{"compound": "gaseous BMe2(OSiMe3)", "system": "name: dimethyl(trimethylsiloxy)borane", "method": "binary-encounter-Bethe (BEB) theory on Hartree-Fock orbitals with an ωB97M-V threshold", "remark": "this method missed its lab check", "peak total electron-impact ionization cross section [Å²]": 20.3}
{"compound": "gaseous GaMe(OMe)", "system": "name: methoxo(methyl)gallium", "method": "binary-encounter-Bethe (BEB) theory on Hartree-Fock orbitals with an ωB97M-V threshold", "remark": "this method missed its lab check", "peak total electron-impact ionization cross section [Å²]": 10.4}
{"compound": "gaseous hmds", "system": "name: bis(trimethylsilyl)aminyl radical", "method": "binary-encounter-Bethe (BEB) theory on G0W0 levels//ωB97X-D3(BJ)", "remark": "this method missed its lab check", "peak total electron-impact ionization cross section [Å²]": 28.3}
{"compound": "gaseous Pt(C2H4)(CO)3", "system": "name: tricarbonyl(ethylene)platinum", "method": "binary-encounter-Bethe (BEB) theory on G0W0 levels//ωB97X-D3(BJ)", "remark": "not checked against measurements", "peak total electron-impact ionization cross section [Å²]": 21.5, "electron energy at the peak of the ionization cross section [eV]": 82}
{"compound": "gaseous Cr(PF3)3", "system": "name: tris(trifluorophosphine)chromium", "method": "binary-encounter-Bethe (BEB) theory on G0W0 levels//ωB97X-D3(BJ)", "remark": "not checked against measurements; a ground state's spin is unsure", "peak total electron-impact ionization cross section [Å²]": 22.6, "electron energy at the peak of the ionization cross section [eV]": 106}
{"compound": "gaseous AlMe(OtBu)", "system": "name: (tert-butoxo)(methyl)aluminium", "method": "binary-encounter-Bethe (BEB) theory on Hartree-Fock orbitals with an ωB97M-V threshold", "remark": "this method missed its lab check", "peak total electron-impact ionization cross section [Å²]": 18.0}
{"compound": "gaseous Cu(Me-amd)2", "system": "name: bis(N,N'-dimethylacetamidinato)copper", "method": "binary-encounter-Bethe (BEB) theory on G0W0 levels//ωB97X-D3(BJ)", "remark": "not checked against measurements", "peak total electron-impact ionization cross section [Å²]": 35.8, "electron energy at the peak of the ionization cross section [eV]": 78}
{"compound": "gaseous GaH(OiPr)", "system": "name: hydrido(isopropoxo)gallium", "method": "binary-encounter-Bethe (BEB) theory on Hartree-Fock orbitals with an ωB97M-V threshold", "remark": "this method missed its lab check", "peak total electron-impact ionization cross section [Å²]": 12.7}
{"compound": "gaseous Sn(SMe)4", "system": "name: tetrakis(methanethiolato)tin", "method": "binary-encounter-Bethe (BEB) theory on Hartree-Fock orbitals with an ωB97M-V threshold", "remark": "this method missed its lab check", "peak total electron-impact ionization cross section [Å²]": 30.6}
{"compound": "gaseous Co(EtCp)F", "system": "name: (ethylcyclopentadienyl)fluorocobalt", "method": "binary-encounter-Bethe (BEB) theory on Hartree-Fock orbitals with an ωB97M-V threshold", "remark": "not checked against measurements; its ionization threshold is unsure", "peak total electron-impact ionization cross section [Å²]": 18.4, "electron energy at the peak of the ionization cross section [eV]": 84}
{"compound": "gaseous NbF4(NHtBu)", "system": "name: (tert-butylamido)tetrafluoroniobium", "method": "binary-encounter-Bethe (BEB) theory on G0W0 levels//ωB97X-D3(BJ)", "remark": "not checked against measurements", "peak total electron-impact ionization cross section [Å²]": 21.6, "electron energy at the peak of the ionization cross section [eV]": 91}
{"compound": "gaseous SeH(OtBu)", "system": "name: (tert-butoxo)hydridoselenium", "method": "binary-encounter-Bethe (BEB) theory on Hartree-Fock orbitals with an ωB97M-V threshold", "remark": "this method missed its lab check", "peak total electron-impact ionization cross section [Å²]": 16.0}
{"compound": "gaseous Sn(OH)3", "system": "name: trihydroxotin", "method": "binary-encounter-Bethe (BEB) theory on Hartree-Fock orbitals with an ωB97M-V threshold", "remark": "this method missed its lab check", "peak total electron-impact ionization cross section [Å²]": 8.47}
{"compound": "gaseous ZnH(OMe)", "system": "name: hydrido(methoxo)zinc", "method": "binary-encounter-Bethe (BEB) theory on G0W0 levels//ωB97X-D3(BJ)", "remark": "this method missed its lab check", "peak total electron-impact ionization cross section [Å²]": 8.28}
{"compound": "gaseous GaFI", "system": "name: fluoroiodogallium", "method": "binary-encounter-Bethe (BEB) theory on Hartree-Fock orbitals with an ωB97M-V threshold", "remark": "this method missed its lab check", "peak total electron-impact ionization cross section [Å²]": 8.61}
{"compound": "gaseous In(NHMe)3", "system": "name: tris(methylamido)indium", "method": "binary-encounter-Bethe (BEB) theory on Hartree-Fock orbitals with an ωB97M-V threshold", "remark": "this method missed its lab check", "peak total electron-impact ionization cross section [Å²]": 20.1}
{"compound": "gaseous SiF2(OEt)", "system": "name: ethoxodifluorosilicon", "method": "binary-encounter-Bethe (BEB) theory on G0W0 levels//ωB97X-D3(BJ)", "remark": "this method missed its lab check", "peak total electron-impact ionization cross section [Å²]": 11.9}
{"compound": "gaseous Ti(OiPr)2", "system": "name: diisopropoxotitanium", "method": "binary-encounter-Bethe (BEB) theory on G0W0 levels//ωB97X-D3(BJ)", "remark": "not checked against measurements", "peak total electron-impact ionization cross section [Å²]": 25.9, "electron energy at the peak of the ionization cross section [eV]": 76}
{"compound": "gaseous Ni(EtCp)F", "system": "name: (ethylcyclopentadienyl)fluoronickel", "method": "binary-encounter-Bethe (BEB) theory on G0W0 levels//ωB97X-D3(BJ)", "remark": "not checked against measurements", "peak total electron-impact ionization cross section [Å²]": 20.7, "electron energy at the peak of the ionization cross section [eV]": 88}
{"compound": "gaseous Sb(vinyl)", "system": "name: vinylantimony", "method": "binary-encounter-Bethe (BEB) theory on G0W0 levels//ωB97X-D3(BJ)", "remark": "this method missed its lab check", "peak total electron-impact ionization cross section [Å²]": 10.5}
{"compound": "gaseous Ta(NtBu)Br2", "system": "name: dibromo(tert-butylimido)tantalum", "method": "binary-encounter-Bethe (BEB) theory on G0W0 levels//ωB97X-D3(BJ)", "remark": "not checked against measurements", "peak total electron-impact ionization cross section [Å²]": 27.3, "electron energy at the peak of the ionization cross section [eV]": 68}
{"compound": "gaseous HfMeCl3", "system": "name: trichloro(methyl)hafnium", "method": "binary-encounter-Bethe (BEB) theory on G0W0 levels//ωB97X-D3(BJ)", "remark": "not checked against measurements", "peak total electron-impact ionization cross section [Å²]": 17.4, "electron energy at the peak of the ionization cross section [eV]": 69}
{"compound": "gaseous CF3OCHF2", "system": "name: difluoromethyl trifluoromethyl ether", "method": "binary-encounter-Bethe (BEB) theory on G0W0 levels//ωB97X-D3(BJ)", "remark": "this method missed its lab check", "peak total electron-impact ionization cross section [Å²]": 10.3}
{"compound": "gaseous IrCp(chd)", "system": "name: (1,3-cyclohexadiene)(cyclopentadienyl)iridium", "method": "binary-encounter-Bethe (BEB) theory on G0W0 levels//ωB97X-D3(BJ)", "remark": "not checked against measurements", "peak total electron-impact ionization cross section [Å²]": 36.7, "electron energy at the peak of the ionization cross section [eV]": 69}
{"compound": "gaseous AlH(NHMe)", "system": "name: hydrido(methylamido)aluminium", "method": "binary-encounter-Bethe (BEB) theory on Hartree-Fock orbitals with an ωB97M-V threshold", "remark": "this method missed its lab check", "peak total electron-impact ionization cross section [Å²]": 9.03}
{"compound": "gaseous Hf(SiH3)(NMe2)3", "system": "name: tris(dimethylamido)(silyl)hafnium", "method": "binary-encounter-Bethe (BEB) theory on G0W0 levels//ωB97X-D3(BJ)", "remark": "not checked against measurements", "peak total electron-impact ionization cross section [Å²]": 36.2, "electron energy at the peak of the ionization cross section [eV]": 69}
{"compound": "gaseous Hf(OMe)4(AsH3)", "system": "name: (arsine)tetramethoxohafnium", "method": "binary-encounter-Bethe (BEB) theory on G0W0 levels//ωB97X-D3(BJ)", "remark": "not checked against measurements", "peak total electron-impact ionization cross section [Å²]": 29.9, "electron energy at the peak of the ionization cross section [eV]": 76}
{"compound": "gaseous TiF3", "system": "name: titanium trifluoride", "method": "binary-encounter-Bethe (BEB) theory on G0W0 levels//ωB97X-D3(BJ)", "remark": "not checked against measurements", "peak total electron-impact ionization cross section [Å²]": 6.90, "electron energy at the peak of the ionization cross section [eV]": 114}
{"compound": "gaseous GeMe2Br2", "system": "name: dibromodimethylgermane", "method": "binary-encounter-Bethe (BEB) theory on G0W0 levels//ωB97X-D3(BJ)", "remark": "this method missed its lab check", "peak total electron-impact ionization cross section [Å²]": 18.3}
{"compound": "gaseous MoClBr3", "system": "name: tribromochloromolybdenum", "method": "binary-encounter-Bethe (BEB) theory on G0W0 levels//ωB97X-D3(BJ)", "remark": "not checked against measurements", "peak total electron-impact ionization cross section [Å²]": 21.0, "electron energy at the peak of the ionization cross section [eV]": 64}
{"compound": "gaseous ReO2Cl2", "system": "name: dichlorodioxorhenium", "method": "binary-encounter-Bethe (BEB) theory on G0W0 levels//ωB97X-D3(BJ)", "remark": "not checked against measurements", "peak total electron-impact ionization cross section [Å²]": 13.8, "electron energy at the peak of the ionization cross section [eV]": 81}
{"compound": "gaseous Ga(OSiH3)", "system": "name: (siloxo)gallium", "method": "binary-encounter-Bethe (BEB) theory on Hartree-Fock orbitals with an ωB97M-V threshold", "remark": "this method missed its lab check", "peak total electron-impact ionization cross section [Å²]": 8.29}